H at an interstitial site in amorphous In-Sn-Zn oxide (In:Sn:Zn = 4:1:1 at. ratio), EF − E_CBM = 0, Δμ = 0 with respect to ½H2 by HISS (remark: a learned potential made the glass; not checked against measurements) => σ(E_f) over sites, q = +1 0.31 eV, standard deviation of the formation energy over sites in charge state -1 (only hydride configurations counted for charge -1) 0.41 eV
fluorine-on-oxygen substitutional defect in amorphous indium-gallium-zinc oxide (In:Ga:Zn molar ratio of 10:1:1), EF at the CBM, chemical potentials referenced to ½F2 and ½O2 by HSE (remark: a learned potential made the glass; not checked against measurements; some sites trap no further electrons) => σ(E_f) over sites, q = +1 0.31 eV
O-site vacancy in 5:1 In:Mg amorphous oxide (cation atomic ratio), EF − E_CBM = 0, Δμ = 0 with respect to ½O2 by DD-PBE0 (remark: a learned potential made the glass; not checked against measurements) => σ(E_f) over sites, q = +2 0.75 eV
O vacancy in amorphous In-Ga-Sn-Zn oxide (In:Ga:Sn:Zn = 2:1:1:2), EF − E_CBM = 0, Δμ = 0 with respect to ½O2 by HSE (remark: a learned potential made the glass; not checked against measurements; some of its traps are shallow in r2SCAN, and may ionise in a larger cell) => σ(E_f) over sites, q = 0 0.44 eV
substitutional hydrogen on an oxygen site, H_O, in amorphous indium aluminum zinc oxide (In:Al:Zn = 3:1:2), EF at the CBM, chemical potentials referenced to ½O2 and ½H2 by HISS (remark: a learned potential made the glass; not checked against measurements) => σ(E_f) over sites, q = +1 0.67 eV
O-site vacancy in 5:1 In:Sb amorphous oxide (cation atomic ratio), EF − E_CBM = 0, Δμ = 0 with respect to ½O2 by DD-PBE0 (remark: a learned potential made the glass; not checked against measurements) => σ(E_f) over sites, q = +2 0.65 eV
chlorine substituting for oxygen in amorphous indium gallium oxide with In:Ga = 1:5, EF at the CBM, chemical potentials referenced to ½Cl2 and ½O2 by HSE (remark: a learned potential made the glass; not checked against measurements; some of its traps are shallow in r2SCAN, and may ionise in a larger cell) => σ(E_f) over sites, q = -1 0.60 eV
H at an interstitial site in amorphous In-W-Zn oxide (In:W:Zn = 3:1:2 at. ratio), EF − E_CBM = 0, Δμ = 0 with respect to ½H2 by r²SCAN (remark: a learned potential made the glass; not checked against measurements; single trapped electrons weren't searched, and may be lower in hybrids) => σ(E_f) over sites, q = +1 0.21 eV, σ(E_f) over sites, q = -1 0.47 eV, standard deviation of the formation energy over sites in charge state -1 (only hydride configurations counted for charge -1) 0.37 eV